r2SCAN+rVV10, from the optical spectrum gives SrMg2Cd2 (#139) (wavelength: 282, thickness: 10) a plasma frequency ωp of the free electrons of 6.49 eV.
DFT-HSE06 gives SrICl3 (#160) a calculated minimum direct band gap of 2.69 eV.
DFT-r2SCAN predicts that PrAg2Cd (#225) (remark: 4f moments left out) has a magnetic moment of 0.0 μB/atom.
DFT-r2SCAN predicts that TaAs (#109) has an average volume per atom of 17 Å³/atom.
r2SCAN, of the electrons alone, at long wavelengths predicts that K4Po2Te (#166) has a birefringence of 0.897 and an optical index n of 2.208.
DFT-HSE06 gives CsBiTa2O7 (#26) a calculated band gap of 4.7 eV.
DFT-r2SCAN gives ScAlN2 (#156) a formation energy of -1.7 eV per atom.
DFT-r2SCAN predicts that SrPbO2 (#15) (remark: without LO-TO splitting) has a top zone-centre optical mode of 381 1/cm.
r2SCAN+rVV10 predicts that CsGeSbCl6 (#160) has an average volume per atom of 36 Å³/atom.
DFT-r2SCAN predicts that NaLiSO4 (#62) has a magnetic moment of 0.0 μB/atom.
DFT-r2SCAN predicts that CaAu2 (#74) has a mass per unit volume of 10.73 g/cm3, a cohesive energy of 3.74 eV per atom and a DOS at the Fermi level of 0.302 per eV per atom.
DFT-r2SCAN gives PrAlO3 (#221) a mass per unit volume of 6.74 g/cm3.
DFT-r2SCAN gives ZrMoC2 (#194) (without spin polarization) a formation energy of -0.6 eV per atom.
r2SCAN+rVV10 gives CaPbClF3 (#129) a dn_avg/dP of 7.24 10⁻³ per GPa, a max. stress optical coefficient (SOC) of 5.9 per TPa, a maximum acousto-optical figure of merit n⁶p²/(ρv³) for longitudinal sound waves of 4.05 10⁻¹⁵ s³/kg and a largest Brillouin scattering figure of merit n⁷p²/ρv of 107.6 10⁻⁹ m² s/kg.
DFT-r2SCAN predicts that RbIBr2 (#140) has an optical dielectric constant calculated with r2SCAN of 5.21.
r2SCAN, at 0 K, by one route gives GeF3 (P21/c) a spontaneous polarization of 0.0 μC/cm2.